FeTaO4 (space group P21/c) | MACE-MPA-0 (machine-learned potential) (remark: not the ground state) | K0 187 GPa
HfZrN2 (space group P-3m1) | vdW-DF-C09 | near-Fermi-level density of states (DOS, window half-width ≈ 0.4 eV) 0.260 states/eV per atom